compound & case & theory & remark & Al Bader charge [e] & summed ligand Bader charge [e] & Δz(Al), outward positive [Å] & shortest bond distance from the Al atom to the surface [Å] & number of bonds anchoring the aluminum atom to the surface that remain \\
\hline
bare alpha-Al2O3(0001) & top Al atom (originally bonded to 3 O) carrying 3 Cl and 1 NH3 (the surface has 3 H on its O atoms), 1.37 nm² surface cell & r²SCAN+rVV10 & a state may be metastable & 2.51 & -2.50 & 2.00 & 1.80 & 1 \\
α-AlF3 (11-20) surface & top Al atom (originally bonded to 5 F) carrying 1 hfac (the surface has 1 F fewer), 1.39 nm² surface cell & r²SCAN+rVV10 & - & 2.65 & -0.86 & 0.10 & 1.81 & 4 \\